First-principles data

Task: estimate the DFT (PBEsol) result for rhombohedral GeInP [R3m, rhombohedral].
Answer: E_form 0.0 eV/atom

Task: estimate the r2SCAN meta-GGA result for monoclinic CaO6Ru2Sr [C2/m, monoclinic].
Answer: E_form -2.0 eV/atom